fluorine incorporated in place of oxygen in an amorphous In-Ga-O network (In-to-Ga ratio of 1 to 2), q = +1, μ_3-fluoride, Ga–F = 1.84 Å, In–F = 2.38 and 2.62 Å / r2SCAN (remark: a learned potential made the glass) / maximum harmonic wavenumber ν̃_max of the defect atoms, host held fixed 495 1/cm / Bader effective charge of that F -0.80 e
amorphous InGaZnO4, Ga atom (bonded to 5 O; 3.60 Å from the defect) at an O vacancy (charge 0; the missing O was bonded to 2 In, 1 Ga and 1 Zn; nearest metals In at 2.1 Å, Zn at 2.2 Å, In at 2.3 Å, Ga at 2.4 Å and Zn at 3.3 Å) / r2SCAN (remark: such values missed their lab check; a learned potential made the glass) / ⁷¹Ga quadrupole coupling constant (C_Q) -16.2 MHz / quadrupolar asymmetry 0.50
gaseous MoF5(SMe) / PBE0-D3(BJ) / molecular dipole moment 3.95 D / energy of the highest-lying occupied molecular orbital -8.54 eV / calculated frontier orbital energy gap 3.86 eV / zero-point energy (ZPE) 135.1 kJ/mol / S°_298 424 J/(mol K) / harmonic ν̃ of the most intense IR band 710 1/cm
gas-phase dissociative electron attachment e⁻ + SiH(NHMe) → SiH + NHMe⁻ / r2SCAN-D4//ωB97X-D3(BJ) (remark: not checked against measurements) / thermochemical threshold E_th(0 K) 3.86 eV
amorphous In-Ga-Zn oxide (In:Ga:Zn = 4:1:1), Ga atom (bonded to 6 O at 1.91 to 2.13 Å), defect-free, quenched sample 4 / r2SCAN (remark: such values missed their lab check; a learned potential made the glass) / ⁷¹Ga quadrupole coupling constant (C_Q) 11.0 MHz / quadrupolar asymmetry 0.64
bare W(110) surface, reaction Mo(CO)6 → Mo(CO)5* + CO* at a full inhibitor layer of hexanethiol (bound by HexSH → C6H13S* + ½ H2; 6.1 per nm²), 10 Pa gas pressure, 1.48 nm² cell / transition-state theory on rev-vdW-DF2//r2SCAN+rVV10 (remark: not checked against measurements; from a constrained structure, not a true saddle; other bonds change too; the inhibitors move aside, over an unknown barrier; the top may be a constrained point on the way into the layer; with estimated vibrations) / log10 of the rate constant from the adsorbed state in s⁻¹ at 250 °C -20.2
cyclo[CH(SiCl2)CHCHCHCH](ads) → Cp(ads) + SiCl2(ads) on the mixed Ru/Si-terminated (110) surface of CsCl-structured RuSi / rev-vdW-DF2 (remark: this method missed its lab check) / energy barrier for the surface reaction from the adsorbed initial state 0.98 eV
a-InZnO (In:Zn = 1:3), In atom (neighbours O at 2.07, 2.14, 2.15, 2.18 and 2.28 Å; H at 2.30 Å; nearest metal Zn at 2.97 Å; 2.3 Å from the defect) at an O vacancy holding two H (charge +1; as two H on metals; the missing O was bonded to 1 In and 3 Zn; nearest metals Zn at 1.9 Å, Zn at 2.1 Å, Zn at 2.2 Å, In at 2.4 Å and Zn at 3.0 Å) / HSE06 on r2SCAN geometries (remark: a learned potential made the glass; the structure isn't a minimum in HSE06; this form is never the stable one in HSE06) / s contribution to the local spin moment in the PAW sphere -0.001 electrons / p-projected spin density integrated over the atomic PAW sphere 0.000 electrons / d spin density integrated over the atom's PAW sphere 0.003 electrons
Si2H6* dissociation to 2 SiH3* on the Si termination of NiSi2(111) / optB88-vdW//rev-vdW-DF2 (remark: the same calculation in rev-vdW-DF2 missed its lab check; a lower path, on which other bonds change too, may exist) / energy barrier for the surface reaction from the adsorbed initial state 0.92 eV / TS energy vs. gas-phase reactant 0.49 eV
TMA precursor adsorbed on bare Ru(0001), intact molecule, surface coverage 0.99 nm^-2 / rev-vdW-DF2 (remark: the same calculation in r2SCAN+rVV10 missed its lab check; counts from the monomer, though the vapour can be largely dimers; at best metastable, as a reacted form is lower in r2SCAN+rVV10) / energy of adsorption, negative when adsorption is favorable -1.88 eV
pair of neutral Co and Ru atoms in vacuum, lowest potential curve found, separated-atom asymptote set to zero / scalar-relativistic Hartree-Fock (remark: not checked against measurements) / interaction energy at a separation of 0.3 Å 7671.3 eV / interaction energy at a separation of 0.35 Å 5150.7 eV / interaction energy at a separation of 0.4 Å 3576.5 eV / interaction energy at a separation of 0.45 Å 2549.9 eV / interaction energy at a separation of 0.5 Å 1870.9 eV / interaction energy at a separation of 0.6 Å 1012.0 eV
m-ZrO2(-111) fluorinated to 18.0 F per nm², reaction Zr* + 4 F* + 3 Hhfac(g) → Zr vacancy + ZrF(hfac)3(g) + 3 HF(g) at a top Zr atom (originally bonded to already come out onto the surface, 6.4 Å from its site, and has 6 F), restructured surface, 1.33 nm² supercell / r2SCAN+rVV10 (remark: this method missed its lab check on which materials etch; the surface has many rebuilt forms, and lower ones may exist; the surface is metastable, as it has a lower form) / total reaction energy per atom removed 2.02 eV
otherwise H-passivated Si(001)-2×1 surface with rebonded SB steps, reaction SiH3CH3(g) → SiH2CH3* + H* (dissociative adsorption) at two neighbouring rebonded atoms at a step's foot (bare Si and bare Si), cell cross-section 4.73 nm² parallel to the surface / r2SCAN+rVV10 / Si-Si bond length of the newly formed bond in the product 2.34 Å / product-state bond length of the newly formed H–Si bond 1.49 Å
w-Al0.67Sc0.33N:Ga with Ga at 8.33% of cation sites, (0001) film, ε_xx = ε_yy = -2%, single SQS cell (Al28Sc16Ga4N48), single ferroelectric domain / r2SCAN+rVV10 / piezoelectric tensor component e33 at fixed internal coordinates -0.69 C m⁻² / internal-strain contribution to the piezoelectric constant e33 2.43 C m⁻² / C33 at fixed internal atomic coordinates 393 GPa
acid dissociation [Pd(NH2OH)(H2O)3]²⁺ ⇌ [Pd(NH2OH)(OH)(H2O)2]⁺ + H⁺ in water, ligand, in any protonation state: hydroxylamine / ωB97M-V/SMD//B3LYP-D4 with 12 explicit outer waters (remark: this method missed its lab check; the method's mean absolute error on like measurements is 1.6 log units; a structure keeps a stray imaginary mode) / acid dissociation exponent at 25 °C 2.8 / standard Gibbs free energy of reaction at 25 °C 15.8 kJ/mol
F_O in amorphous In-Ga-Zn-O (In:Ga:Zn = 2:1:3), O site, d(O–Zn) = 1.98, 2.08 Å and d(O–In) = 2.17, 2.22 Å in the defect-free cell, E_F = E_CBM, chemical potentials from ½F2 and ½O2 / r2SCAN (remark: a learned potential made the glass; not checked against measurements; one site in one model) / formation energy in charge state +1 -1.37 eV